At the DFT (r2SCAN) level, Sr3SnO4 (P21/m) shows a mean atomic volume of 17.3 Å³/atom.
According to vdW-DF3-opt2, hexagonal Ge2Sb2Te5 (P-3m1) has a formation energy of -0.09 eV atom⁻¹. In experiments on it, the formation enthalpy is -96.16 kJ/mol (layered tetradymite-like, 298 K, silver-saturated, extrapolated from 455-505 K, EMF of galvanic cells).
At the a learned potential, on a structure that the potential relaxed and DFT didn't level, ZrCoNi2P (P-6m2) shows a MLIP-relaxed volume (no DFT relaxation) of 13.39 Å³/atom, a formation energy from a machine-learning potential on its own relaxed structure without DFT relaxation of -0.503 eV atom⁻¹ and a ΔE_MLIP vs. competing phases (MLIP-relaxed, not DFT-relaxed) of 268 meV/atom.
According to DFT (r2SCAN), HfCo2 (P63/mmc) has a B0 of 176 GPa. Experiment gives HfCo2 (Fd-3m) a bulk modulus of 167 GPa.